Calculated properties

## vacuum-separated Hf0.5Zr0.5O2 (101) slab containing 12 cation planes and constructed from the non-centrosymmetric orthorhombic structure (space group Pca2_1), polar along c, Hf and Zr ordered in alternate layers, positive face with 3 adsorbed H2O minus 1 H⁺, negative face with 3 adsorbed H2O plus 1 H⁺, all per 37 Å²
r²SCAN+rVV10 results
remark: not checked against measurements
mean Bader charge of H2O bound to no cations (at the polarization's negative face): -0.02 e
mean bond length of H2O bound to 1 cation (at the polarization's negative face): 2.31 Å
mean Bader charge of H2O bound to 1 cation (at the polarization's negative face): 0.04 e

## vacuum-separated ZrO2 (011) slab containing 8 cation planes and constructed from the non-centrosymmetric orthorhombic structure (space group Pca2_1), polar axis along c, 4 H2O adsorbed on each surface per 38 Å² cell
r²SCAN+rVV10 results
remark: not checked against measurements
mean Bader charge of H2O bound to no cations (at the polarization's negative face): -0.01 e
mean bond length of H2O bound to 1 cation (at the polarization's negative face): 2.29 Å
mean Bader charge of H2O bound to 1 cation (at the polarization's negative face): 0.01 e

## free-standing (100) slab of tetragonal (P42/nmc) HfO2 with 8 cation layers, indices for (a, b, c) = (3.6, 3.6, 5.2) Å, 4 H2O(ads) per 37 Å² on each side
r²SCAN+rVV10 results
remark: not checked against measurements; it may have no barrier to the lower form; some molecules are loosely bound and turn easily; sensitive to the arrangement of H; only metastable
mean Bader charge of H2O bound to no cations (at the face with the lower vacuum level): 0.00 e
mean bond length of H2O bound to 1 cation (at the face with the lower vacuum level): 2.24 Å
mean Bader charge of H2O bound to 1 cation (at the face with the lower vacuum level): 0.02 e